DFT results

We ran ωB97M-V//r2SCAN+rVV10 on the reaction Hf(NEtMe)4 → Hf(NEtMe)3* + NEtMe* (Hf(NEtMe)4 = tetrakis(ethylmethylamido)hafnium) on a-Al$_{2}$O$_{3}$ (7.2 OH/nm²) (2.22 nm² cell) (remark: r2SCAN+rVV10 missed its lab check on barriers; includes a surface proton's move; one patch of a glass that a learned potential made; the slab has a lower form) and found that its activation barrier (from the adsorbed state) is 0.99 eV.
When the reaction O-Hf(NMe2)3* + H2O → O-Hf(NMe2)2(OH)* + HNMe2 (co-reactant's ligand exchange; following O-H* + Hf(NMe2)4 → O-Hf(NMe2)3* + HNMe2; the grafted Hf is bonded to two O and one OH of the surface) on hydroxylated monoclinic HfO$_{2}$(001) with 7.6 bridging OH/nm² (1.06 nm² cell) is calculated with RPBE//r2SCAN+rVV10 (remark: r2SCAN+rVV10 missed its lab check on barriers), the activation barrier (from an intermediate) is 0.28 eV, the transition-state energy (relative to the separated reactants) is -0.05 eV, the reverse barrier (from an intermediate) is 0.64 eV and the overall barrier (largest rise from any state to a later one, desorption included) is 0.28 eV.
When the etch step (*Si)2(*SiH)SiCl + H2O(g) → (*Si)2SiCl(OH) + *SiH2 (H2O breaking the Si-Si dimer bond) on Si(100)(2×1) with two H atoms per dimer (one on each Si) (1.18 nm² cell) is calculated with HSE06-D3(BJ)//r2SCAN+rVV10 (remark: r2SCAN+rVV10 missed its lab check on barriers), the activation barrier (from the adsorbed state) is 1.34 eV, the transition-state energy (relative to the separated reactants) is 1.12 eV, the reverse barrier is 1.88 eV and the overall barrier (largest rise from any state to a later one) is 1.34 eV.
We ran HSE06-D3(BJ)//r2SCAN+rVV10 on the etch step (*O)3SiCl + HCl(g) + H2O(g) → (*O)2SiCl2 + *OH + H2O(g) (HCl breaking the Si-O back bond, with H2O as the proton's relay) on a-SiO$_{2}$ (4.1 OH/nm²) (at the Si that starts bonded to O at 1.60, O at 1.62, O at 1.64 and Cl at 2.04 Å, whose 1.64 Å bond breaks, 1.45 nm² cell) (remark: r2SCAN+rVV10 missed its lab check on barriers; one patch of a glass that a learned potential made; one site of one small amorphous model; the reference surface relaxed to a lower form; the surface is metastable, as it has a lower form) and found that its activation barrier (from the adsorbed state) is 1.17 eV, its transition-state energy (relative to the separated reactants) is 0.13 eV and its reverse barrier (from the adsorbed products) is 1.82 eV.
When the etch step (*Ge)GeF3 + HCl(g) → *GeH + GeClF3(g) (HCl breaking the last Ge-Ge back bond; once the site has reacted with 2 HF) on Ge(100)(2×1) with two H atoms per dimer (one on each Ge) (1.28 nm² cell) is calculated with HSE06-D3(BJ)//r2SCAN+rVV10 (remark: r2SCAN+rVV10 missed its lab check on barriers; other bonds change too), the activation barrier (from the adsorbed state) is 1.85 eV and the transition-state energy (relative to the separated reactants) is 1.55 eV.
We ran RPBE//r2SCAN+rVV10 on the reaction Ga(CH3)3(g) → Ga(CH3)2* + CH3* (dissociative adsorption) at the two atoms of one dimer (bare As and bare As) on clean GaAs(001)-β2(2×4) (the dimer is a top one, 2.55 nm² cell) (remark: r2SCAN+rVV10 missed its lab check on barriers; a barrierless path may exist) and found that its activation barrier (from the adsorbed state) is 1.41 eV, its transition-state energy (relative to the separated reactants) is 1.60 eV, its reverse barrier is 1.77 eV and its overall barrier (largest rise from any state to a later one) is 1.60 eV.
When the ligand transfer F* + Si(CH3)3(NMe2) → NMe2* + SiF(CH3)3, which hands NMe2 to a top Zr atom (originally bonded to 6 F) on (100)-oriented β-ZrF$_{4}$ surface (1.54 nm² cell) is calculated with HSE06-D3(BJ)//r2SCAN+rVV10 (remark: r2SCAN+rVV10 missed its lab check on barriers; a lower path may exist), the activation barrier (from the adsorbed state) is 1.39 eV, the transition-state energy (relative to the separated reactants) is -0.17 eV, the reverse barrier (from the adsorbed products) is 0.96 eV and the overall barrier (largest rise from any state to a later one, desorption included) is 1.39 eV.
We ran r2SCAN+rVV10 on the reaction C2H3O2* + H* → CH4 + CO2* at a full inhibitor layer of acetic acid (bound by AcOH + NH2* → C2H3O2* + NH3; 4.3 per nm²) on amorphous Si3N4 with 4.3 NH2 and 4.3 NH per nm² (1.16 nm² cell) (remark: this method missed its lab check on layers' densities and losses; its edge-sharing tetrahedra may be unusually reactive; one patch of a glass that a learned potential made; the slab has a lower form) and found that its activation barrier is 3.80 eV, its reaction energy (to the adsorbed products) is 0.31 eV, its reaction energy (to the separated products) is 0.43 eV and its desorption energy of the gaseous product is 0.12 eV.
When the reaction B2H6(g) → BH3* + BH3(g) (dissociative adsorption) at the two atoms of one dimer (bare Ge and bare Ge) on otherwise H-terminated Si(001)-(2×1) (2.36 nm² cell) is calculated with RPBE//r2SCAN+rVV10 (remark: r2SCAN+rVV10 missed its lab check on barriers; the products lie above the transition state; the saddle covers only part of the step), the activation barrier (from the adsorbed state) is 0.44 eV, the transition-state energy (relative to the separated reactants) is 0.62 eV and the overall barrier (largest rise from any state to a later one, desorption included) is 0.90 eV.
When the reaction [C5H7O2]* + Mo(C6H6)2 → [C5H7O2]Mo(C6H6)* + C6H6 at a full inhibitor layer of acetylacetone (enol) (bound by Hacac → C5H7O2* + ½ H2; 3.3 per nm²) on bare Mo(110) (1.54 nm² cell) is calculated with optB88-vdW//r2SCAN+rVV10 (remark: not checked against measurements; from a constrained structure, not a true saddle; the true top may be higher), the activation barrier (from the adsorbed state) is 1.65 eV.
We ran rev-vdW-DF2//r2SCAN+rVV10 on the reaction Mo(C6H6)2 → Mo(C6H6)* + C6H6 on amorphous WO3 with 4.1 OH per nm² (a model of tungsten's native oxide) (1.46 nm² cell) (remark: r2SCAN+rVV10 missed its lab check on barriers; a lower path may exist; an electron probably moves on adsorption; from a constrained structure, not a true saddle; may be too low, as electrons probably enter the slab's coarsely sampled conduction band; one patch of a glass that a learned potential made; the adsorbed molecule is an ion) and found that its activation barrier (from the adsorbed state) is 1.06 eV.
When the reaction RuCp2 → Ru(C5H5)* + C5H5* (dissociative adsorption) on clean Pt(111) (1.07 nm² cell) is calculated with rev-vdW-DF2//r2SCAN+rVV10 (remark: r2SCAN+rVV10 missed its lab check on barriers; a higher saddle may lie on the way; its electronic state is in doubt; the saddle covers only a later part of the step), the activation barrier (from the start of the path) is 0.34 eV, the transition-state energy (relative to the separated reactants) is -1.28 eV, the reverse barrier is 0.85 eV and the overall barrier (largest rise from any state to a later one) is 0.34 eV.
When the reaction Hf(NMe2)4 → C8H23HfN4* + H* (by C-H scission; Hf(NMe2)4 = tetrakis(dimethylamido)hafnium) on model ruthenium native oxide, disordered RuO$_{2}$ on Ru(0001), OH density 3.8 per nm² (1.57 nm² cell) is calculated with optB88-vdW//r2SCAN+rVV10 (remark: r2SCAN+rVV10 missed its lab check on barriers; a structure isn't fully relaxed; includes a change of the surface's moments; includes a rearrangement of the surface; its electronic state is in doubt; one patch of a glass that a learned potential made), the activation barrier (from the adsorbed state) is 1.02 eV.
When the reaction O-H* + Ru(EtCp)(dmpd) → O-Ru(EtCp)* + Hdmpd (Ru(EtCp)(dmpd) = (2,4-dimethylpentadienyl)(ethylcyclopentadienyl)ruthenium) on Cu$_{2}$O(100) with a bridging OH density of 5.6 nm⁻², as a model of the native oxide on Cu (1.43 nm² cell) is calculated with r2SCAN+rVV10 (remark: this method missed its lab check on barriers; crowded by its periodic images; the saddle may be that of another motion), the activation barrier (from the adsorbed state) is 1.18 eV.
When the etch step *RuF3 + *F → RuF4(g) (the Ru is an adatom, and takes F from the terrace) on Ru(0001) with a terrace F coverage of 8.9 nm⁻² (1.01 nm² cell) is calculated with RPBE//r2SCAN+rVV10 (remark: not checked against measurements; the path was followed in a higher electronic state), the activation barrier (from the start of the path) is 0.03 eV and the reverse barrier (from the adsorbed products) is 0.43 eV.
We ran r2SCAN+rVV10 on the reaction Si-O + NH3 → Si-NH2 + H-O of one molecule with one Si-O bond in organosilicate glass (SiCOH) with one methyl group to each Si (modelled as Si22C22O33H66) (at one 1.63 Å bond picked for a low transition state, with the attacked Si bonded to 3 O and 1 C, and the leaving O to 2 Si at an angle of 140° to the bond) (remark: barely checked against measurements; the glass is a bond-switching model; other bonds change too; probably about 0.2 eV too low, to judge by coupled cluster on molecules) and found that its activation barrier (from the molecule's lowest state beside the bond) is 0.92 eV.